{"formula": "BeCdZn2S4", "sg": "Cm, monoclinic", "xc": "r²SCAN", "volume [Å³ per atom]": 20}
{"formula": "Ta2Ni2Sn", "sg": "Cmmm", "xc": "HSE06", "volume [Å³ per atom]": 15}